Calculated properties

[DFT (r2SCAN)] H:Si0.5Ge0.5(100)-2×1 with one terminal H on each of the two atoms of every dimer, recoil ejection of SiH from the surface, outward momentum normal to the surface imparted to the entire SiH moiety, attached via 3 Si–Ge bonds with its Si lying 1.47 Å beneath the topmost atom, 1.22 nm² simulation cell, 0 K: mean length of its Si-Ge bonds to the surface (before the kick) = 2.40 Å, Si-H bond length within the group (before the kick) = 1.49 Å, total Bader charge of the group (before the kick) = 0.30 e